RPBE//rev-vdW-DF2 predicts that the loss of one Cl atom from adsorbed Al(CH$_3$)Cl$_2$ to the Al/Ru-terminated RuAl(110) surface, leaving Al(CH$_3$)Cl* and Cl* has an activation energy from the adsorbed reactant of 0.24 eV and a transition-state energy referenced to the vapor-phase reactant of -0.83 eV. r2SCAN+rVV10 predicts that the etch step *NH + HCl(g) → Cl (held as an anion, near the surface but with no covalent bond to it) + *NH-H (HCl splitting its H-Cl bond) on AlN(10$\bar{1}$0) passivated with a single NH$_2$ on every outermost Al and a single H on every outermost N (periodic slab with a lateral area of 0.93 nm²) (remark: other bonds change too) has a ΔE$_{ZPE}$ for forming the product from the separated reactants of 0.17 eV. rev-vdW-DF2 predicts that the band of the symmetric Si-Cl stretch of Cl bonded to Si (one mode per cell) at the reacting site after the step O-SiMe3* + Si2Cl6 → O-Si(SiCl3)Cl2* + SiMe3Cl (earlier: SiMe3(NMe2) binds at O-H and loses NMe2 as HNMe2; SiCl3 = trichlorosilyl) on α-cristobalite SiO$_2$(101) surface with 4.9 single silanol groups per nm² (lateral cell size 1.6 nm²) (remark: not checked against measurements; the product may have lower forms; less sure, as it couples to atoms that were held) has an infrared intensity per cell for polarization perpendicular to the surface of 0.6 km/mol. HSE06 on r2SCAN geometries gives α-Ga2O3 (R-3c) with Hf on 3.12% of the Ga sites (1.3×10²¹ cm⁻³) (periodic array of neutral dopants, at the undoped r2SCAN lattice, no spin-orbit coupling) (remark: not checked against measurements) an E$_F$ − E$_C$ of 1.297 eV.